| compound | symmetry | method | remark | enthalpy of formation [eV per atom] | measured |
|---|---|---|---|---|---|
| Pt3Ru2 | R-3m | optB88-vdW | doubtful: it includes the strain energy of another functional's geometry | 0.00 | - |
| Zn3AuPt2 | P4/mmm | r²SCAN | - | -0.49 | - |
| U3O8 | P-62m | GGA-PBEsol | - | -3.15 | U3O8 (α, Amm2): formation enthalpy = -854.1 kcal/mol (298 K, combustion calorimetry) |
| Pt2HfMgAs2 | I-42d | GGA-PBEsol | - | -0.81 | - |
| CuMnLi14O9 | P3 | HSE06 | doubtful: it includes the strain energy of another functional's geometry | -1.73 | - |
| Sc6As2S | C2/m | PET-OMAD-S (machine-learned potential) | - | -1.16 | - |
| ordered Hf0.5Zr0.5Pt6Ag | I4/mmm | LDA | doubtful: it includes the strain energy of another functional's geometry | -0.57 | - |
| In4AgCuAu2Te8 | Amm2 | r²SCAN+D3(BJ) | doubtful: it includes the strain energy of another functional's geometry | -0.29 | - |
| Cu4Co4Ru | I4/mmm | GGA-PBEsol | - | 0.21 | - |
| Ca6Si2SO | C2/m | HSE06 | doubtful: it includes the strain energy of another functional's geometry | -1.24 | - |
| beta-Sr2SiO4 | P21/c | optPBE-vdW | doubtful: it includes the strain energy of another functional's geometry | -3.26 | formation enthalpy = -2329 kJ/mol (monoclinic) |
| La2Sb4O8BrCl | I4/mmm | SevenNet-0+D3(BJ) (machine-learned potential) | - | -2.12 | - |
| Ni3Si4 | C2/m | GGA-PBEsol | - | -0.49 | - |
| GaTaSc | P4/nmm | r²SCAN+D3(BJ)-ATM | - | -0.46 | - |
| IrGaO4 | I41md | HSE06 | - | -1.13 | - |
| TaTe5 | Cmcm | rVV10 | - | -0.09 | - |
| NbAu2 | P6/mmm | GGA-PBEsol | - | -0.20 | - |
| K3RbLi4Te4 | I4mm | optB88-vdW | doubtful: it includes the strain energy of another functional's geometry | -1.16 | - |
| Cr2Ag2SbS6 | C2/m | MACE-MPA-0 (machine-learned potential) | - | -0.40 | - |
| Ba2CuAgF12 | C2/m | SG4 | - | -2.04 | - |
| AlCuNiZr | P-6m2 | r²SCAN | - | -0.52 | - |
| AuCu2Pt2Ba | Cccm | r²SCAN | - | -0.38 | - |
| In2Rh | P-62m | N12 | doubtful: it includes the strain energy of another functional's geometry | -0.32 | - |
| plumboselite (Pb3SeO5) | - | r²SCAN+rVV10 | - | -1.24 | - |
| WMoSb3 | Cm | GGA-PBEsol | - | 0.10 | - |
| ordered Zn0.4Cd0.2Hg0.4Se0.4Te0.6 | Cm | AM05 | doubtful: it includes the strain energy of another functional's geometry | -0.31 | - |
| Rb2CdSnCl6 | R-3 | LDA | doubtful: it includes the strain energy of another functional's geometry | -1.59 | - |
| ordered Nb3Te0.5Se0.5 | Pm-3 | LDA | - | -0.25 | - |
| ordered MoSe0.75Te1.25 | Cm | r²SCAN+rVV10 | - | -0.45 | - |
| PtV3N | C2/m | PET-OMat-S (machine-learned potential) | - | -0.77 | - |
| GeSi8C | R3m | r²SCAN | doubtful: it includes the strain energy of another functional's geometry | 0.20 | - |
| In3Au2Sb | P-4m2 | SCAN+rVV10 | - | -0.29 | - |